* AsIn4P2Sb (#156): WC E_form -0.12 eV/atom
* Cu2MgSeSiTe3 (#8): PET-OMat-S (machine-learned potential) E_form -0.33 eV/atom
* CGe9 (#160): hybrid DFT (HSE06) E_form 0.30 eV/atom
* CdZn5SSe5 (Cm): DFT (PBEsol) E_form -0.66 eV/atom
* BaSrPd2P2 (P-3m1): DFT (LDA) E_form -1.02 eV/atom
* AlTi2 (#194): DFT (LDA) E_form -0.32 eV/atom
* N5Nb3TaTi (#156): hybrid DFT (HSE06) (remark: doubtful: it includes the strain energy of another functional's geometry) E_form -1.33 eV/atom
* BInPSb (#11): OFR2 E_form 0.20 eV/atom
* InGa2AlAs4 (I-4): optB88-vdW (remark: doubtful: it includes the strain energy of another functional's geometry) E_form -0.35 eV/atom
* Al2O6PbZr (#164): DFT (PBEsol) E_form -2.61 eV/atom
* LaLiPbSeTe2 (#63): DFT (PBEsol) E_form -1.05 eV/atom
* TaW2 (#65): OFR2 (remark: doubtful: it includes the strain energy of another functional's geometry) E_form -0.10 eV/atom
* La2CaNi2 (Cmmm): DFT (r2SCAN) E_form -0.21 eV/atom
* ScAu2Sn (P4/mmm): hybrid DFT (HSE06) E_form -0.53 eV/atom
* BiMo3 (#223): SCAN+rVV10 E_form 0.52 eV/atom
* chalcopyrite-type CuN2P: RPA@r²SCAN E_form -0.21 eV/atom